[transition-state theory with Eckart tunneling on r2SCAN-D4//ωB97X-D3(BJ)] gas-phase H2S oxidative addition at the iridium center of [Ir(acac)(CO)2] affording [IrH(acac)(SH)(CO)2], acac: acetylacetonate (remark: the same calculation in ωB97M-V missed its lab check on rates; may be far slower at low pressure): log10 k at 100 °C (high-pressure limit, k in cm³ molecule⁻¹ s⁻¹) = -22.7, log10 k at 200 °C (high-pressure limit, k in cm³ molecule⁻¹ s⁻¹) = -20.7, log10 k at 300 °C (high-pressure limit, k in cm³ molecule⁻¹ s⁻¹) = -19.3, log10 k at 400 °C (high-pressure limit, k in cm³ molecule⁻¹ s⁻¹) = -18.3
[transition-state theory with Eckart tunneling on PW6B95-D3(BJ)//ωB97X-D3(BJ)] gas-phase reaction MoH2Cp2 + SiH(NH2)3 → MoH3Cp + Si(NH2)3(cyclo[CHCHCHCHCH]), second reactant: a molecular model of a hydride on nitride; surface modeled: silicon nitride (remark: not checked against measurements; another of the model's groups binds in the highest saddle, which may lie too low; needs a change of spin, so may be far slower): base-10 logarithm of the bimolecular rate constant in cm³ molecule⁻¹ s⁻¹ for the singlet path at 100 °C in the high-pressure limit = -51.1, base-10 logarithm of the bimolecular rate constant in cm³ molecule⁻¹ s⁻¹ for the singlet path at 200 °C in the high-pressure limit = -41.5, base-10 logarithm of the bimolecular rate constant in cm³ molecule⁻¹ s⁻¹ for the singlet path at 300 °C in the high-pressure limit = -35.4, base-10 logarithm of the bimolecular rate constant in cm³ molecule⁻¹ s⁻¹ for the singlet path at 400 °C in the high-pressure limit = -32.1
[transition-state theory with Eckart tunneling on ωB97M-V//ωB97X-D3(BJ)] vapor-phase ligand metathesis of TaH2Br3 with SiH4 giving TaH3Br2 and SiH3Br (remark: not checked against measurements): log10 k at 100 °C (high-pressure limit, k in cm³ molecule⁻¹ s⁻¹) = -24.6, log10 k at 200 °C (high-pressure limit, k in cm³ molecule⁻¹ s⁻¹) = -22.2, log10 k at 300 °C (high-pressure limit, k in cm³ molecule⁻¹ s⁻¹) = -20.6, log10 k at 400 °C (high-pressure limit, k in cm³ molecule⁻¹ s⁻¹) = -19.5
[transition-state theory with Eckart tunneling on PW6B95-D3(BJ)//ωB97X-D3(BJ)] homogeneous gas reaction in which RhH(CO)3 oxidatively adds HF to afford RhH2F(CO)3 (remark: the same calculation in ωB97M-V missed its lab check on rates; may be far slower at low pressure): log10 k at 100 °C (high-pressure limit, k in cm³ molecule⁻¹ s⁻¹) = -33.1, log10 k at 200 °C (high-pressure limit, k in cm³ molecule⁻¹ s⁻¹) = -28.9, log10 k at 300 °C (high-pressure limit, k in cm³ molecule⁻¹ s⁻¹) = -26.1, log10 k at 400 °C (high-pressure limit, k in cm³ molecule⁻¹ s⁻¹) = -24.2
[transition-state theory with Eckart tunneling on r2SCAN-D4//ωB97X-D3(BJ)] protonolysis reaction SiH2I2(g) + (CH3)2NNH2(g) → SiH2INHN(CH3)2(g) + HI(g) (remark: the same calculation in ωB97M-V missed its lab check on rates): log10 k at 100 °C (high-pressure limit, k in cm³ molecule⁻¹ s⁻¹) = -14.9, log10 k at 200 °C (high-pressure limit, k in cm³ molecule⁻¹ s⁻¹) = -14.9, log10 k at 300 °C (high-pressure limit, k in cm³ molecule⁻¹ s⁻¹) = -14.9, log10 k at 400 °C (high-pressure limit, k in cm³ molecule⁻¹ s⁻¹) = -14.9
[transition-state theory with Eckart tunneling on PBE0-D3(BJ)//ωB97X-D3(BJ)] protonolysis reaction PtF6(g) + HCOOH(g) → Pt(HCOO)F5(g) + HF(g) (remark: the same calculation in ωB97M-V missed its lab check on rates; overstated, as the saddle lies below the reactants; strong spin-orbit coupling is left out): log10 k at 100 °C (high-pressure limit, k in cm³ molecule⁻¹ s⁻¹) = -15.0, log10 k at 200 °C (high-pressure limit, k in cm³ molecule⁻¹ s⁻¹) = -14.4, log10 k at 300 °C (high-pressure limit, k in cm³ molecule⁻¹ s⁻¹) = -14.0, log10 k at 400 °C (high-pressure limit, k in cm³ molecule⁻¹ s⁻¹) = -13.7
[transition-state theory with Eckart tunneling on PBE0-D3(BJ)//ωB97X-D3(BJ) (ωB97X-V for some structures)] protonolysis reaction WCl6(g) + CH3CH2OH(g) → W(CH3CH2O)Cl5(g) + HCl(g) (remark: the same calculation in ωB97M-V missed its lab check on rates; part of the path wasn't followed, so the barrier may be higher): log10 k at 100 °C (high-pressure limit, k in cm³ molecule⁻¹ s⁻¹) = -23.2, log10 k at 200 °C (high-pressure limit, k in cm³ molecule⁻¹ s⁻¹) = -21.3, log10 k at 300 °C (high-pressure limit, k in cm³ molecule⁻¹ s⁻¹) = -20.0, log10 k at 400 °C (high-pressure limit, k in cm³ molecule⁻¹ s⁻¹) = -19.1
[transition-state theory with Eckart tunneling on PBE0-D3(BJ)//ωB97X-D3(BJ)] abstraction SiH(CH3)3(g) + NH2(g) → Si(CH3)3(g) + NH3(g): log10 k at 100 °C (high-pressure limit, k in cm³ molecule⁻¹ s⁻¹) = -12.2, log10 k at 200 °C (high-pressure limit, k in cm³ molecule⁻¹ s⁻¹) = -12.2, log10 k at 300 °C (high-pressure limit, k in cm³ molecule⁻¹ s⁻¹) = -12.1, log10 k at 400 °C (high-pressure limit, k in cm³ molecule⁻¹ s⁻¹) = -12.0
[transition-state theory with Eckart tunneling on PW6B95-D3(BJ)//ωB97X-D3(BJ)] the gas-phase ligand exchange AlH(CH3)2 + SiH(CH3)3 → AlH2(CH3) + Si(CH3)4 (remark: not checked against measurements): log10 k at 100 °C (high-pressure limit, k in cm³ molecule⁻¹ s⁻¹) = -27.4, log10 k at 200 °C (high-pressure limit, k in cm³ molecule⁻¹ s⁻¹) = -24.8, log10 k at 300 °C (high-pressure limit, k in cm³ molecule⁻¹ s⁻¹) = -23.1, log10 k at 400 °C (high-pressure limit, k in cm³ molecule⁻¹ s⁻¹) = -21.8
[transition-state theory with Eckart tunneling on PBE0-D3(BJ)//ωB97X-D3(BJ)] protonolysis reaction Hf(OH)3I(g) + H2O(g) → Hf(OH)4(g) + HI(g) (remark: the same calculation in ωB97M-V missed its lab check on rates): log10 k at 100 °C (high-pressure limit, k in cm³ molecule⁻¹ s⁻¹) = -16.3, log10 k at 200 °C (high-pressure limit, k in cm³ molecule⁻¹ s⁻¹) = -15.6, log10 k at 300 °C (high-pressure limit, k in cm³ molecule⁻¹ s⁻¹) = -15.2, log10 k at 400 °C (high-pressure limit, k in cm³ molecule⁻¹ s⁻¹) = -14.8
[transition-state theory with Eckart tunneling on ωB97M-V//ωB97X-D3(BJ)] gas-phase ligand exchange Ir(acac)(cod) + SiH(CH3)3 → IrH(cod) + Si(CH3)3(OC(CH3)(CHC(CH3)(O))), acac: acetylacetonate, cod: 1,5-cyclooctadiene (remark: not checked against measurements; one step's saddle wasn't found in DFT): log10 k at 100 °C (high-pressure limit, k in cm³ molecule⁻¹ s⁻¹) = -28.9, log10 k at 200 °C (high-pressure limit, k in cm³ molecule⁻¹ s⁻¹) = -26.2, log10 k at 300 °C (high-pressure limit, k in cm³ molecule⁻¹ s⁻¹) = -24.4, log10 k at 400 °C (high-pressure limit, k in cm³ molecule⁻¹ s⁻¹) = -23.1
[transition-state theory with Eckart tunneling on r2SCAN-D4//ωB97X-D3(BJ)] the gas-phase abstraction AlH(CH3)2 + CF3 → Al(CH3)2 + CHF3: log10 k at 100 °C (high-pressure limit, k in cm³ molecule⁻¹ s⁻¹) = -13.2, log10 k at 200 °C (high-pressure limit, k in cm³ molecule⁻¹ s⁻¹) = -13.4, log10 k at 300 °C (high-pressure limit, k in cm³ molecule⁻¹ s⁻¹) = -13.5, log10 k at 400 °C (high-pressure limit, k in cm³ molecule⁻¹ s⁻¹) = -13.5